At the r2SCAN+rVV10 level, NiSO4 (nickel(II) sulfate) (Cmcm) shows a calculated band gap of 2.73 eV.
According to DD-RSH-CAM, Li2MgH4 (I4/mmm) has a calculated band gap of 5.86 eV.
According to DFT-HSE06, Sr2Ca4N3Cl3 (P-3m1) has a calculated band gap of 3.21 eV.
According to G0W0 with spin-orbit coupling, tetragonal sodium thioantimonate has a calculated band gap of 3.86 eV.
At the DFT-HSE06 level, Pb2OF2 (P42/nmc) shows a calculated band gap of 3.84 eV.
At the DFT-HSE06 level, Sb2O2(CO3) (C222_1) shows a calculated band gap of 3.44 eV.
According to DFT-HSE06, 3R-tungsten diselenide (R3m) has a calculated band gap of 1.57 eV. In the lab, WSe2 (2H) shows a band gap of 1.2 eV (indirect, bulk, approximate).
At the DFT-HSE06 level, InS (indium monosulfide) (C2/m) shows a calculated band gap of 1.51 eV. As measured, InS (β, orthorhombic, Pnnm) has a band gap of 2.07 eV (indirect).
At the r2SCAN+rVV10 level, TlLaSe3 (P2_1/m) shows a calculated band gap of 0.85 eV.
According to DFT-HSE06, TaSbO4 (C2/c) has a calculated band gap of 3.54 eV. As measured, TaSbO4 (phase not stated) has a band gap of 3.7 eV (powder).
At the DFT-HSE06 level, Cs3RhCl2F4 (I4/m) shows a calculated band gap of 3.68 eV.
At the r2SCAN+rVV10 level, Zn2GeSe4 (I-4) shows a calculated band gap of 1.50 eV.
According to GW (G0W0 from r2SCAN), ThZr(CN2)N2 (R3m) (start: r²SCAN) has a calculated band gap of 2.70 eV.
According to rev-vdW-DF2, RaCdTlH (P4/nmm) has a calculated band gap of 0.00 eV.
According to DFT-HSE06, Cs2SrI4 (I4/mmm) has a calculated band gap of 3.82 eV.
According to DFT-HSE06, ScSBr (Pmmn) has a calculated band gap of 3.19 eV.
According to DFT-HSE06, SrVO3F (Pnma) has a calculated band gap of 4.52 eV.
At the DFT-HSE06 level, SrNpN3 (Ibam) shows a calculated band gap of 1.30 eV.
At the r2SCAN+rVV10 level, hexagonal lithium phosphide shows a calculated band gap of 1.05 eV.
At the DFT-HSE06 level, SrCa(O2)2 (I41/amd) shows a calculated band gap of 4.68 eV.
At the DFT-HSE06 level, K3Nb2Cl15 (C2) shows a calculated band gap of 2.95 eV.
According to r2SCAN+rVV10, CaSnAsBr3 (P3m1) has a calculated band gap of 1.63 eV.
According to GW (G0W0 from r2SCAN), CsClO2 (Cmcm) has a calculated band gap of 6.06 eV.
According to r2SCAN+D4, Si3OCl4 (P2_1/m) has a calculated band gap of 1.46 eV.
According to DFT-HSE06, Zn2SbBF4 (Pna2_1) has a calculated band gap of 3.45 eV.
According to DFT-HSE06, LiAgO (Cmme) has a calculated band gap of 2.18 eV.
At the DFT-HSE06 level, scacchite (MnCl2) (R-3m) shows a calculated band gap of 5.10 eV.
According to DFT-r2SCAN, RbRu2P2 (I4/mmm) has a calculated band gap of 0.00 eV.
At the DFT-r2SCAN level, LaCd3 (Fm-3m) shows a calculated band gap of 0.00 eV.
According to r2SCAN+rVV10, KSbBr2F2 (P2/c) has a calculated band gap of 3.56 eV.
At the DFT-r2SCAN level, BaLuTe2 (R-3m) shows a calculated band gap of 0.00 eV.
At the DD-r2SCANH with spin-orbit coupling level, LiMg2InS4 (P2/m) shows a calculated band gap of 1.74 eV.